Calculated properties

CsRb2BiF6 (space group #146)
functional: hybrid DFT (HSE06)
remark: doubtful
harmonic mean of the directional hole effective masses: 3.943 m_0